Calculated properties

## zinc blende SiC, Fe_Si, 3C polytype, charge +2, spin 1, about Td symmetry, nucleus: C with 4 Si at 1.88 to 1.90 Å, 4.74 Å from the atom with the most spin, mean of 12 alike
DD-PBE0 on HSE06 geometries results
remark: may be spin-contaminated
carbon-13 contact hyperfine coupling: 0.49 MHz
¹³C anisotropic hyperfine parameter b (A∥ = a + 2b): -0.50 MHz
N↑ − N↓ in the atom's Voronoi cell: -0.012 electrons